First-principles data

r2SCAN+rVV10 predicts that a film of cubic TiC(100) on tetragonal Cu2ZnSiTe4(001) has a shortest film–substrate distance of 1.94 angstrom and an interfacial dipole energy of 0.0783 eV.

r2SCAN+rVV10 gives P-62m Pd2Si(10-10) on F-43m BN(110) a shortest film–substrate distance of 1.94 angstrom and an interfacial dipole energy of -0.766 eV.

r2SCAN+rVV10 predicts that a film of cubic SrTl(110) on cubic CaO(100) has a shortest film–substrate distance of 2.62 angstrom and an interfacial dipole energy of 1.55 eV.

r2SCAN+rVV10 gives a film of tetragonal FePt(100) on t-ZrO2(100) a shortest film–substrate distance of 2.11 angstrom and an interfacial dipole energy of 1.13 eV.

r2SCAN+rVV10 predicts that a film of B1 NaH(100) on rhombohedral LiNbO3(11-20) has a shortest film–substrate distance of 1.89 angstrom.

r2SCAN+rVV10 gives a film of tetragonal TaO2(100) on cubic Ge(100), lattice match 2 a shortest film–substrate distance of 1.91 angstrom and an interfacial dipole energy of 0.432 eV.

r2SCAN+rVV10 gives a film of cubic TiN(100) on cubic GaP(110) a shortest film–substrate distance of 2.63 angstrom and an interfacial dipole energy of -1.65 eV.

r2SCAN+rVV10 gives Fd-3m PrPt2(110) on F-43m AlSb(110) a shortest film–substrate distance of 2.36 angstrom and an interfacial dipole energy of -1.34 eV.

r2SCAN+rVV10 predicts that a film of MgCu2-type YPt2(110) on cubic GaSb(110) has a shortest film–substrate distance of 2.44 angstrom and an interfacial dipole energy of -0.0376 eV.

r2SCAN+rVV10 predicts that Cmcm HfGe2(010) on I-4 Cu2ZnGeTe4(001) has a shortest film–substrate distance of 2.34 angstrom and an interfacial dipole energy of -1.36 eV.

r2SCAN+rVV10 gives a film of cubic TiN(100) on cubic BaSnO3(100) a shortest film–substrate distance of 2.15 angstrom and an interfacial dipole energy of -0.377 eV.

r2SCAN+rVV10 predicts that Fm-3m YH2(111) on P63mc BeO(11-20) has a shortest film–substrate distance of 1.47 angstrom and an interfacial dipole energy of -0.197 eV.

r2SCAN+rVV10 gives a film of tetragonal Mo2N(001) on tetragonal SnF4(001) a shortest film–substrate distance of 2.13 angstrom and an interfacial dipole energy of -3.10 eV.

r2SCAN+rVV10 gives a film of B1 LaBi(100) on β-Li3Sb(110), lattice match 2 a shortest film–substrate distance of 2.84 angstrom and an interfacial dipole energy of -0.0553 eV.

r2SCAN+rVV10 gives a film of cubic LaZn(110) on cubic ZnS(110) a shortest film–substrate distance of 2.71 angstrom and an interfacial dipole energy of -1.20 eV.

r2SCAN+rVV10 predicts that a film of hexagonal Tm(10-11) on cubic ScPtSb(110) has a shortest film–substrate distance of 2.77 angstrom and an interfacial dipole energy of -0.614 eV.